DFT results

* tetragonal Sc2Si2Zn (P4/mbm, tetragonal): HSE06 hybrid DFT calculated band-gap energy 0.0 eV
* tetragonal AsLaPRh2 (I4mm, tetragonal): rev-vdW-DF2 calculated band-gap energy 0.0 eV
* cubic Mg3O4Zn (Pm-3m, cubic), (001)-plane biaxial strain: +2%, cell clamped out of plane: N12-SX calculated band-gap energy 3.9 eV
* trigonal InS3Si (P-31m, trigonal): HSE06+D3(BJ) calculated band-gap energy 2.1 eV
* orthorhombic Al2AuGaLa (Imm2, orthorhombic): MS2 calculated band-gap energy 0.0 eV
* Ca2PdPtH8 (C2/m): MN15-L calculated band-gap energy 1.8 eV
* orthorhombic Bi2O6W (Aea2, orthorhombic), ε_[010] = -2.25%, uniaxial: CAM-B3LYP calculated band-gap energy 6.2 eV
* orthorhombic NbSiTa (Fmmm, orthorhombic): HISS+SOC calculated band-gap energy 0.0 eV